- trigonal In8Te3Se4S (space group P3m1, no. 156), neutral S-on-Te antisite (site 2 of 3), 48-atom simulation cell, with respect to the elemental phases: r2SCAN+D3(BJ) defect formation enthalpy ΔH_f -0.75 eV
- orthorhombic CaCuPtO4 (space group Imma, no. 74), neutral missing Pt atom, 28-atom simulation cell, with respect to the elemental phases: r2SCAN meta-GGA (remark: doubtful) defect formation enthalpy ΔH_f 4.22 eV
- C49 TiSi2 (space group Cmcm), neutral Si vacancy (8-fold site), 30-atom cell, Ti-rich: DFT (PBEsol) defect formation enthalpy ΔH_f 0.55 eV
- triclinic Re2SeTe3 (space group P-1, no. 2), neutral missing Se atom, 36-atom simulation cell, with respect to the elemental phases: r2SCAN+rVV10 defect formation enthalpy ΔH_f 3.73 eV
- ZrTiSi2Se2 (space group P4mm), neutral Se interstitial, 48-atom cell, from the pure elements: HSE06 hybrid DFT (remark: doubtful: it includes the strain energy of another functional's geometry) defect formation enthalpy ΔH_f 5.34 eV
- cubic Mn3Ir (space group Pm-3m, no. 221), neutral missing Mn atom, 32-atom supercell, Mn-rich conditions: r2SCAN meta-GGA (remark: doubtful: the cells may differ in a second way, such as a distortion that only some of them made, so their differences needn't come from the stated change) defect formation enthalpy ΔH_f 0.97 eV
- hexagonal Zr6GaBi2 (space group P-62m, no. 189), neutral Zr-on-Bi antisite, 27-atom simulation cell, with respect to the elemental phases: N12 (remark: doubtful: it includes the strain energy of another functional's geometry) defect formation enthalpy ΔH_f 2.97 eV
- trigonal TiSi2NbC4 (space group P3m1, no. 156), neutral missing C atom (next to 1 Si and 3 Ti), 32-atom simulation cell, with respect to the elemental phases: r2SCAN meta-GGA defect formation enthalpy ΔH_f 1.37 eV
- tetragonal TaFe2Ni9 (space group P4/mmm, no. 123), neutral missing Ni atom (site 1 of 4), 48-atom simulation cell, with respect to the elemental phases: MACE-MPA-0 (machine-learned potential) defect formation enthalpy ΔH_f 1.80 eV
- cubic TaMnRuGa (space group F-43m, no. 216), neutral Ga-on-Ru antisite, 32-atom simulation cell, with respect to the elemental phases: SevenNet-0 (machine-learned potential) defect formation enthalpy ΔH_f 1.30 eV
- hexagonal LaYSc6 (space group P-6m2, no. 187), neutral Y self-interstitial, 24-atom simulation cell, with respect to the elemental phases: r2SCAN+SOC (remark: doubtful: it includes the strain energy of another functional's geometry) defect formation enthalpy ΔH_f 1.33 eV
- monoclinic PdCo7Si2Ge2 (space group Pm, no. 6), neutral missing Ge atom (site 2 of 2), 24-atom simulation cell, with respect to the elemental phases: r2SCAN+rVV10 (remark: doubtful: it includes the strain energy of another functional's geometry) defect formation enthalpy ΔH_f 1.89 eV
- cubic LaPt4Ge12 (space group Im-3, no. 204), neutral Ge self-interstitial, 34-atom simulation cell, with respect to the elemental phases: HSE06 hybrid DFT (remark: doubtful: it includes the strain energy of another functional's geometry) defect formation enthalpy ΔH_f 0.95 eV
- hexagonal CoFe (space group P-6m2, no. 187), neutral missing Fe atom, 36-atom supercell, Co-rich conditions: r2SCAN+rVV10 (remark: doubtful: it includes the strain energy of another functional's geometry) defect formation enthalpy ΔH_f 1.54 eV
- monoclinic Ti5Ir6Zn (space group C2/m, no. 12), neutral Zn-on-Ti antisite (site 3 of 3), 24-atom simulation cell, with respect to the elemental phases: r2SCAN meta-GGA defect formation enthalpy ΔH_f 0.35 eV
- tetragonal RuIr2Co (space group I-4m2, no. 119), neutral missing Co atom, 32-atom simulation cell, with respect to the elemental phases: HSE06 hybrid DFT (remark: doubtful: it includes the strain energy of another functional's geometry) defect formation enthalpy ΔH_f 1.16 eV
- tetragonal BaIr4Ge6 (space group I-42m, no. 121), neutral missing Ge atom (site 1 of 2), 33-atom simulation cell, with respect to the elemental phases: DFT (PBEsol) (remark: doubtful) defect formation enthalpy ΔH_f 1.26 eV
- hexagonal Zr4AuN3 (space group P6_3/mmc, no. 194), neutral missing Zr atom (6-fold site), 48-atom simulation cell, with respect to the elemental phases: PET-OMat-S (machine-learned potential) defect formation enthalpy ΔH_f 3.49 eV
- monoclinic InGaAl4Sb6 (space group Pm, no. 6), neutral In-on-Sb antisite (site 6 of 6), 48-atom simulation cell, with respect to the elemental phases: HSE06 hybrid DFT (remark: doubtful: it includes the strain energy of another functional's geometry) defect formation enthalpy ΔH_f 1.99 eV
- monoclinic MoPt4Ni3 (space group C2/m, no. 12), neutral Pt-on-Ni antisite (next to 4 Ni and 8 Pt), 32-atom simulation cell, with respect to the elemental phases: r2SCAN meta-GGA defect formation enthalpy ΔH_f 0.07 eV
- cubic Ba4Cu3O6Se (space group Im-3m, no. 229), neutral Ar in an interstitial position, 28-atom simulation cell, with respect to the elemental phases: r2SCAN-L (remark: doubtful: it includes the strain energy of another functional's geometry) defect formation enthalpy ΔH_f 4.12 eV
- rhombohedral Pd3CuO6 (space group R3, no. 146), neutral H in an interstitial position, 40-atom simulation cell, with respect to the elemental phases: MACE-MPA-0 (machine-learned potential) defect formation enthalpy ΔH_f -0.69 eV
- monoclinic Cu2ZnSnO4 (space group C2/m, no. 12), neutral missing Zn atom, 32-atom simulation cell, with respect to the elemental phases: r2SCAN+D3(BJ) defect formation enthalpy ΔH_f 3.84 eV
- triclinic Sr3AuSn3 (space group P-1, no. 2), neutral missing Sn atom (next to 2 Sn), 28-atom simulation cell, with respect to the elemental phases: SOGGA (remark: doubtful: it includes the strain energy of another functional's geometry) defect formation enthalpy ΔH_f 1.91 eV
- orthorhombic In2Ga3Al2Sb7 (space group Imm2, no. 44), neutral missing Ga atom (site 3 of 3), 28-atom simulation cell, with respect to the elemental phases: r2SCAN meta-GGA defect formation enthalpy ΔH_f 2.69 eV
- monoclinic Sr2AlBiO6 (space group P2_1/c, no. 14), neutral missing O atom (site 3 of 3), 40-atom simulation cell, with respect to the elemental phases: HSE06 hybrid DFT defect formation enthalpy ΔH_f 1.84 eV
- Sn3GeSi8 (space group P3m1), neutral Sn vacancy (next to 3 Ge and 1 Sn), 48-atom cell, from the pure elements: mBEEF (remark: doubtful: it includes the strain energy of another functional's geometry) defect formation enthalpy ΔH_f 2.21 eV
- hexagonal Ta2NbV3N6 (space group P-6, no. 174), neutral missing N atom, 36-atom simulation cell, with respect to the elemental phases: PET-MAD-S 1.6 (machine-learned potential) defect formation enthalpy ΔH_f 2.99 eV
- rhombohedral Sr2RhZn (space group R3m, no. 160), neutral missing Sr atom (site 2 of 2), 28-atom simulation cell, with respect to the elemental phases: PET-OMat-S (machine-learned potential) defect formation enthalpy ΔH_f 1.81 eV
- cubic TiRuNiAl (space group F-43m, no. 216), neutral Al-on-Ti antisite, 32-atom simulation cell, with respect to the elemental phases: r2SCAN meta-GGA defect formation enthalpy ΔH_f 0.03 eV
- monoclinic BaPt2Sb2 (space group C2/m, no. 12), neutral missing Ba atom, 40-atom simulation cell, with respect to the elemental phases: HSE06 hybrid DFT (remark: doubtful: it includes the strain energy of another functional's geometry) defect formation enthalpy ΔH_f 3.88 eV
- tetragonal NbMo3 (space group P4/mmm, no. 123), neutral missing Nb atom, 32-atom supercell, Nb-rich conditions: r2SCAN+SOC defect formation enthalpy ΔH_f 4.56 eV